First-principles data

LAK on r2SCAN geometries run on InGaZnO4 (amorphous, low density, 5.53 g/cm³), O atom (bonded to 2 In, 1 Ga and 1 Zn; 2.93 Å from the defect) at an O vacancy holding two H (charge 0; as two H on metals; the missing O was bonded to 2 In and 2 Zn; nearest metals In at 2.0 Å, Zn at 2.2 Å, In at 2.3 Å, Zn at 2.5 Å and Zn at 3.5 Å) (remark: such values missed their lab check; a learned potential made the glass) finished: nuclear quadrupole coupling constant C_Q of ¹⁷O = -3.92 MHz
HSE06 on r2SCAN geometries run on amorphous multicomponent oxide with In, Ga and Zn cations in a mole ratio of 2:1:1, O atom (bonded to 2 Ga and 1 Zn; 2.68 Å from the defect) at interstitial H (charge +1; as a hydroxyl; nearest metals Ga at 2.4 Å, In at 2.5 Å, Zn at 2.6 Å, In at 2.6 Å and Zn at 3.0 Å) (remark: such values missed their lab check; a learned potential made the glass; the sign means little, as η is near 1) finished: nuclear quadrupole coupling constant C_Q of ¹⁷O = -4.89 MHz
HSE06 on r2SCAN geometries run on amorphous multicomponent oxide with In, Ga and Zn cations in a mole ratio of 3:1:1, O atom (bonded to 2 In, 1 Ga and 1 Zn at 1.91 to 2.24 Å) (the higher in coupling of 2 such), defect-free, melt-quenched sample 1 (remark: such values missed their lab check; a learned potential made the glass) finished: nuclear quadrupole coupling constant C_Q of ¹⁷O = 2.97 MHz
r²SCAN run on amorphous multicomponent oxide with In, Ga and Zn cations in a mole ratio of 2:1:2, O atom (bonded to 1 In and 3 Zn; 3.32 Å from the defect) at an O vacancy (charge 0; the missing O was bonded to 1 In and 2 Ga; nearest metals Ga at 1.6 Å, Ga at 1.6 Å, In at 2.7 Å, Ga at 3.2 Å and Zn at 3.3 Å) (remark: such values missed their lab check; a learned potential made the glass) finished: nuclear quadrupole coupling constant C_Q of ¹⁷O = -3.75 MHz, EFG asymmetry parameter η = 0.55